First-principles data

ScPrSrO4 (space group P2_12_12_1, #19), (100) slab by DFT (r2SCAN) -> surface energy γ 1.1 J/m2
Zn3Hf3N (space group Fd-3m, #227), (111) slab by DFT (r2SCAN) -> surface energy γ 1.9 J/m2
ZrRuSi (space group P-62m), (21-31) surface by DFT-PBEsol -> surface energy γ 2.5 J/m2
BiBaBS4 (space group C2/m, #12), (401) slab by r²SCAN+rVV10 -> surface energy γ 0.4 J/m2
monoclinic VLaO4, (010) slab by DFT (r2SCAN) -> surface energy γ 0.6 J/m2
SmNb2N4 (space group Pnma), (001) surface by DFT (r2SCAN) -> surface energy γ 1.4 J/m2
C49 HfSi2 (space group Cmcm), (010) surface by DFT-PBEsol -> surface energy γ 1.9 J/m2
RbTaO3 (space group R-3), (0001) surface by DFT (r2SCAN) -> surface energy γ 0.2 J/m2
HfCoGa (space group P-62m), (20-21) surface by DFT (r2SCAN) -> surface energy γ 2.1 J/m2
Ti8PbCa3F40 (space group Cm, #8), (010) slab by DFT (r2SCAN) -> surface energy γ 0.2 J/m2
ScSi3 (space group Cmcm, #63), (101) slab by DFT (r2SCAN) -> surface energy γ 1.3 J/m2
Ho3Te2 (space group Pnma, #62), (101) slab by DFT (r2SCAN) -> surface energy γ 0.9 J/m2